| compound | space group | system | functional | remark | result |
|---|---|---|---|---|---|
| MgZn2Se3 | I-4m2 | - | SevenNet-l3i5 (machine-learned potential) | - | bulk modulus B_0 51 GPa |
| PbC2O4 | C2/c | -0.8% biaxial strain in the (010) plane | HSE06+BSE | - | binding energy of the first direct exciton 1.469 eV; optical gap (lowest bright exciton) 3.092 eV; refractive index at λ = 589 nm from the Bethe–Salpeter equation 2.093 |
| CdGa4Sb4S | R3m | +1.6% uniaxial strain along [11-20] | WC | - | calculated electronic band gap 0.00 eV |
| BaMg2Si2O7 | C2/c | +4.5% biaxial strain in the (001) plane | DFT-HSE06 | doubtful; without LO-TO splitting | highest optical phonon frequency at Γ 1064 cm⁻¹ |